Calculated properties

Q: What does DFT-r2SCAN give for perovskite YScO₃?
A: The atomic volume is 12 Å³ per atom.

Q: What does DD-r²SCANH with spin-orbit coupling give for LiBi₂SbO₆ (P2₁/c, #14)?
A: The difference between the lowest direct and fundamental band gaps (E_dir − Eg) in DD-r2SCANH is 0.08 eV.

Q: What does r²SCAN+rVV10 give for NaBe₄AlP₄ (I-4m2, #119)?
A: The frequency of the lowest-lying optical mode is 68 cm⁻¹, the frequency of the highest optical mode at the Γ point (LO–TO splitting included) is 629 cm⁻¹ and the vibrational frequency of sodium moving in phase with its own copies is 104 cm⁻¹.

Task: estimate the DFT-r2SCAN result for ordered K₀.₅Na₀.₅Sn₂ (F-43m, #216).
Answer: magnetic moment 0.0 μB/atom